DFT results

| Formula | Case | Theory | Remark | Result |
|---|---|---|---|---|
| a-InGaZnO4 model prepared by cooling at 3 K/ps | O atom (bonded to 1 In, 2 Ga and 1 Zn; 2.72 Å from the defect) at interstitial H (charge +1; as a hydroxyl; nearest metals Zn at 2.5 Å, In at 2.6 Å, Ga at 2.9 Å, Zn at 2.9 Å and Zn at 3.1 Å) | r²SCAN | such values missed their lab check; a learned potential made the glass; includes a lasting rearrangement of the glass | C_Q (e²qQ/h) of ¹⁷O -4.43 MHz; electric field gradient asymmetry parameter 0.68 |
| F-covered Cu(111) (4.6 F atoms per nm² on the terrace) | etch step *CuF + *F → CuF2(g) (the Cu is an adatom, and takes F from the terrace), periodic surface cell, 0.88 nm² in area | r²SCAN+rVV10 | - | ZPVE correction to the energy barrier measured from the first point of the pathway -0.02 eV |